We ran rev-vdW-DF2 on a two-dimensional crystal of t-BaF4Sn (layer count 2) and found that its electron affinity is 2.3 eV.
We ran LDA on BiZn (010) (Pbca) (film 7.9 angstroms in thickness) and found that its electron affinity is 4.4 eV.
We ran LDA on a slab model of the (110) surface of SeZn (thickness ≈ 8 Å, O substituted for the outermost Se) and found that its electron affinity is 5.3 eV.
As measured, HfO2 (phase not stated) has an electron affinity of 2.5 eV. When t-HfO2 (100) (film 19.5 angstroms in thickness) is calculated with r2SCAN, the electron affinity is 1.6 eV.
When the (100) surface of SrPbZrTiO6 (I-4) (11.4 Å film) is calculated with r2SCAN, the electron affinity is 3.2 eV.
We ran PBE on the (0001) surface of Sc2O3 (P-3m1) (16.7 Å film) and found that its electron affinity is 3.1 eV.
Measurements on Ag2S (P21/c) find an electron affinity of 3.66 eV. When the (100) surface of Ag2S (Cmcm) (9.3 Å film) is calculated with PBEsol, the electron affinity is 4.2 eV.
We ran PBE on a slab model of the (110) surface of HgTe (thickness ≈ 12 Å, Se substituted for the outermost Te) and found that its electron affinity is 4.8 eV.